Calculated properties

Q: What does the RPA on formation and cohesion (on r2SCAN's orbitals) give for Ti2InN (P63/mmc) (remark: from hcp Ti and fcc In)?
A: The energy of formation from the elements within the RPA is -1.09 eV atom⁻¹.

Task: estimate the r2SCAN+D4 result for o-N₄Zr₃.
Answer: enthalpy of formation -1.9 eV atom⁻¹